DFT results

Within PBEsol, KLiTe$_2$ (P6$_3$/mmc) is found to have a lowest Γ-point phonon frequency excluding acoustic modes (imaginary reported as negative) of -37.94 cm^-1. K$_4$O$_6$SbV (P3) was studied in r²SCAN, where its electron effective mass equals 1.66 m_0. Within PBE, wurtzite AlN (P63mc) (-2.4% uniaxial strain along [11-20]) is found to have a theoretical E$_g$ of 4.32 eV. Experiment gives unstrained AlN (hexagonal, P63mc) a band gap of 5.9 eV (293 K). Within SevenNet-0 (machine-learned potential), Bi$_2$O$_2$Se (I4/mmm) is found to have a K$_0$ of 76 GPa. Within MACE-MPA-0 (machine-learned potential), Co$_3$MoRu$_3$Ti (P4mm) is found to have an average volume per atom of 13.1 Å³ per atom. Within PBEsol, O$_4$SiSn (P2) ((010)-plane biaxial strain: +1.6%) is found to have a m$_h$* (harmonic average over directions) of 4.918 m_0, a strain-induced change in total energy of 1.906 meV per atom and a mean in-plane stress (negative in compression) of 1.331 GPa. CdCu$_2$S$_2$SnTe$_2$ (Fmm2) ((001)-plane biaxial strain: +2%) was studied in AM05, where its strain-induced change in total energy equals 3.434 meV per atom and its mean in-plane stress (negative in compression) equals 1.187 GPa. Within PBE, GaSiV$_6$ (Pm$\bar{3}$) ((001)-plane biaxial strain: -1.5%) is found to have a theoretical E$_g$ of 0.00 eV.